DFT results

| Formula | Symmetry | Method | Remark | E_f [eV/atom] |
|---|---|---|---|---|
| As2 S2 Sb4 Se1 | No. 12 | r2SCAN | doubtful: it relaxed to a cell whose proportions differ from the given one's by over 8% | -0.09 |